Tl-doped 3C-SiC (F-43m) with 3.12% of the C sites substituted (1.5×10²¹ cm⁻³), periodic array of neutral dopants, at the undoped r2SCAN lattice by r2SCAN meta-GGA (remark: not checked against measurements) → mean linear lattice strain if the cell were freed 1.163 %, linear lattice strain per dopant density 7.69 Å³, computed change in the band gap from the dopants' lattice strain alone 0.023 eV